Computed values

According to G0W0@ωB97X-D3(BJ)//ωB97X-D3(BJ), gaseous P(NH2)(OtBu)2 (name: aminobis(tert-butoxy)phosphine) (remark: not checked against measurements) has a binding energy of occupied level 19 (counted from the highest, with levels of like energy grouped) of 20.2 eV, a binding energy of occupied level 20 (counted from the highest, with levels of like energy grouped) of 22.4 eV, a binding energy of occupied level 21 (counted from the highest, with levels of like energy grouped) of 25.0 eV, a binding energy of occupied level 22 (counted from the highest, with levels of like energy grouped) of 27.1 eV, a binding energy of occupied level 23 (counted from the highest, with levels of like energy grouped) of 30.5 eV and a binding energy of occupied level 24 (counted from the highest, with levels of like energy grouped) of 31.5 eV. At the G0W0@ωB97X-D3(BJ)//ωB97X-D3(BJ) level, gaseous TiCl3(OPh) (name: trichloro(phenoxo)titanium) (remark: not checked against measurements) shows a binding energy of occupied level 19 (counted from the highest, with levels of like energy grouped) of 16.9 eV, a binding energy of occupied level 20 (counted from the highest, with levels of like energy grouped) of 18.1 eV, a binding energy of occupied level 21 (counted from the highest, with levels of like energy grouped) of 20.0 eV, a binding energy of occupied level 22 (counted from the highest, with levels of like energy grouped) of 20.4 eV, a binding energy of occupied level 23 (counted from the highest, with levels of like energy grouped) of 23.7 eV and a binding energy of occupied level 24 (counted from the highest, with levels of like energy grouped) of 24.1 eV. At the G0W0@ωB97X-D3(BJ)//ωB97X-D3(BJ) level, gaseous Mo(NtBu)2Br (name: bromobis(tert-butylimido)molybdenum) (remark: not checked against measurements) shows a binding energy of occupied level 19 (counted from the highest, with levels of like energy grouped) of 23.0 eV and a binding energy of occupied level 20 (counted from the highest, with levels of like energy grouped) of 26.8 eV. At the G0W0@ωB97X-D3(BJ)//ωB97X-D3(BJ) level, gaseous Cu(acac)(NH3) (name: (acetylacetonato)(ammine)copper) (remark: not checked against measurements) shows a binding energy of occupied level 19 (counted from the highest, with levels of like energy grouped) of 18.6 eV, a binding energy of occupied level 20 (counted from the highest, with levels of like energy grouped) of 21.8 eV, a binding energy of occupied level 21 (counted from the highest, with levels of like energy grouped) of 23.2 eV, a binding energy of occupied level 22 (counted from the highest, with levels of like energy grouped) of 23.8 eV, a binding energy of occupied level 23 (counted from the highest, with levels of like energy grouped) of 29.2 eV and a binding energy of occupied level 24 (counted from the highest, with levels of like energy grouped) of 30.5 eV.